First-principles data

crystal; case; theory; result
the gas-phase protolysis SiH3N(CH3)2 + HI → SiH2IN(CH3)2 + H2; -; ωB97X-D3(BJ); "Si–I internuclear separation for the new bond in the first-listed product 2.45 Å; Si–I Mayer bond order in the first product (new bond) 1.09; net atomic charge of Si in the first product by Hirshfeld partitioning 0.32 e; internuclear distance R(H–H) of the bond created in the second product 0.76 Å; Mayer BO (new H-H bond, product 2) 1.00"
gaseous SiI3OCH(CH2N(CH3)2)(CH3); -; PBE0-D3(BJ); Si-I internuclear distance 2.44 Å
TS of the SiH3 + HI abstraction channel in the gas-phase reaction of H atoms with SiH3I; doublet reaction channel; ωB97X-D3(BJ); "Si···I separation in the bond undergoing cleavage 2.66 Å; Mayer bond order of the scissile silicon–iodine bond 0.71; H-I distance (forming bond) 1.80 Å; Mayer bond order of the incipient H···I bond 0.61"